First-principles data

Task: estimate the r2SCAN+rVV10 result for trigonal Hf2N2S(01-11) on a TiO2(101) (P4_2/mnm) substrate, lattice match 2.
Answer: work of interfacial separation 1.88 J m⁻², d_min (film–substrate) 1.92 Å and interface dipole 0.172 eV

Q: What does HSE06 with spin-orbit coupling where it matters, averaged at 300 K, over all directions give for strontium trisulfide [Pc]?
A: The average hole effective mass (HSE06) is 1.00 m0.

Task: estimate the r2SCAN+rVV10 with HSE06 band edges result for rhombohedral Sb2Te3(0001) on monoclinic Nb2O5(100).
Answer: valence band offset of Sb2Te3 with respect to Nb2O5 3.79 eV and conduction band offset of Sb2Te3 with respect to Nb2O5 -0.100 eV

Q: What does r2SCAN+rVV10 with HSE06 band edges give for orthorhombic LaScO3(100) on tetragonal CuGaSe2(110)?
A: The valence band offset of LaScO3 with respect to CuGaSe2 is -2.56 eV and the conduction band offset of LaScO3 with respect to CuGaSe2 is 1.91 eV.

Q: What does r2SCAN+rVV10 with HSE06 band edges give for Pm-3m Sc3InN(100) on P3221 SiO2(01-11) (remark: this method failed a lab check: a barrier's change between two metals on one substrate)?
A: The ΦBn is 2.12 eV and the ΦBp is 5.75 eV.

Task: estimate the r2SCAN+rVV10 with HSE06 band edges result for P-62m Pd2Si(0001) on Pmc21 InGaN2(010) [wurtzite (10-10)] (remark: this method failed a lab check: a barrier's change between two metals on one substrate).
Answer: ΦBn 0.222 eV and ΦBp 1.37 eV

Task: estimate the r2SCAN+rVV10 result for Cmcm NiB(010) on Pm-3m Ca3SnO(100), fit 3 (remark: this method failed a lab check: work of separation).
Answer: work of interfacial separation 1.21 J m⁻²

Task: estimate the r2SCAN+rVV10 with HSE06 band edges result for P63/mmc MoSe2(0001) on P-3m1 CaMg2Sb2(10-11).
Answer: valence band offset of MoSe2 with respect to CaMg2Sb2 -1.17 eV and conduction band offset of MoSe2 with respect to CaMg2Sb2 -0.947 eV